Computed values

Ga₇PSb₆ in P1, triclinic, V_Ga⁰ (site 6 of 7), 28-atom cell, μi = μi(pure element)
functional: MACE-MPA-0 (machine-learned potential)
defect formation enthalpy ΔHf: 1.33 eV